Computed values

Calculations on a neutral S monovacancy (site 1 of 3) in a sheet of Hf2 S3 Se1 (36 atoms per supercell) with DFT (PBEsol) (remark: doubtful) yield an electron work function of 4.9 eV. Calculations on Cd1 Pb3 S1 Se3 [R3m, No. 160] with HSE03 yield a calculated largest energy gap near the Fermi level of 0.876 eV and a calculated highest occupied to lowest unoccupied eigenvalue gap of 0.876 eV.